1. ZnSiPSb [Cc, monoclinic], using the ZnSiPAs cell parameters: HSE06 hybrid DFT calculated min. direct gap 1.116 eV, m_h* (harmonic average over directions) 0.218 m0
2. AgGaS₂ (silver gallium sulfide) [R3̄m, rhombohedral], +2.25% [112̄0]/[11̄00] shear strain: GW (G₀W₀@r²SCAN) calculated min. direct gap 2.408 eV; vs experimental value: unstrained AgGaS2 (chalcopyrite, I-42d): band gap = 2.68 eV
3. LiSr4TaNb2O12 [I4/mmm]: HSE06 hybrid DFT calculated min. direct gap 4.252 eV
4. CdZrO₃ (cadmium zirconium oxide) [Pnma, orthorhombic], at 20 GPa: HSE06 hybrid DFT calculated min. direct gap 4.780 eV
5. BaGa₂B₂O₇ [Cmcm, orthorhombic], biaxial ε_∥ = -1.5%, (001) plane: HSE06 hybrid DFT calculated min. direct gap 6.079 eV, strain energy per atom 4.315 meV/atom, average in-plane stress (σ_xx + σ_yy)/2 (tensile > 0) -3.474 GPa
6. KAgC₂ (potassium silver carbide) [P4₂/mmc, tetragonal]: HSE06 hybrid DFT calculated min. direct gap 3.581 eV
7. Hf₃Ti₂S₅Se₅ [Cm, monoclinic], biaxial ε_∥ = -3%, (010) plane: HISS calculated min. direct gap 0.915 eV
8. CdHg₅SSe₅ [P3m1, trigonal]: CAM-B3LYP calculated min. direct gap 2.421 eV